formula, case, method, remark, result
baddeleyite (zirconium dioxide), "Ca_Zr–F_i complex, charge -3, atom: Ca with 7 O at 2.25 to 2.48 Å and 1 F at 2.47 Å, part of the defect", PBEsol ΔSCF on r²SCAN geometries, "such values missed their lab check, which had only other elements", Ca 2p BE shift referenced to the calcium-on-zirconium defect with charge -2 0.21 eV
wurtzite aluminum nitride, "Ca_Al–Si_Al complex, charge 0, atom: Ca with 5 N at 2.18 to 2.95 Å, part of the defect", r²SCAN ΔSCF, "such values missed their lab check, which had only other elements", "Ca 2p BE shift referenced to the calcium-on-aluminum defect with charge -1 0.60 eV; initial-state term of ΔEB(Ca 2p) (reference: Ca on the Al site, defect charge -1) 0.59 eV; Ca 2p XPS shift due to final-state effects (referenced to calcium substituting for aluminum in the -1 charge state) 0.01 eV"
beta-gallium(III) oxide, "Ca_Ga–Vac_O complex, charge -1, on the O site with 3 Ga at 1.84 to 1.94 Å and the Ga site with 6 O at 1.94 to 2.07 Å, atom: Ca with 5 O at 2.20 to 2.29 Å, part of the defect", HSE06 ΔSCF on r²SCAN geometries, "such values missed their lab check, which had only other elements", Ca 2p BE shift referenced to the calcium-on-gallium defect with charge -1 0.61 eV